crystal; symmetry; method; remark; total magnetic moment per atom [μ_B/atom]
Rb₃Ca₂F₇; No. 136; DFT (r2SCAN); -; 0.00
HfTiNbC₃; No. 44; DFT (r2SCAN); -; 0.00
PrPO4; P21/c; r2SCAN+rVV10; 4f moments left out; 0.00
Ho5SiS4; I4/m; DFT (r2SCAN); 4f moments left out; 0.00
BiAlTe; No. 62; r2SCAN+rVV10; -; 0.00
Nb₃Ru₅B₂; No. 127; DFT (r2SCAN); -; 0.00
Ca8Ti8Te7SO48; P312; r2SCANh; -; 0.00
Re₃Se₇Br₇; No. 159; r2SCAN+rVV10; -; 0.00
GeSiTe₃; No. 162; r2SCAN+D4; -; 0.00
K2MgCl4; I4/mmm; DFT (r2SCAN); -; 0.00
VRu₄Ga₃; No. 139; DFT (r2SCAN); -; 0.00
TaPd₅; No. 65; DFT (r2SCAN); -; 0.00
HgIn2S4; Fd-3m; r2SCAN+rVV10; -; 0.00
Sr₇YbCu₁₆Si₈Se₃₂; No. 5; DFT (r2SCAN); -; 0.00
SmCrTeO₆; No. 163; r2SCAN+U+rVV10; 4f moments left out; 0.00
Nb₂Te₂Se; No. 12; DFT (r2SCAN); -; 0.00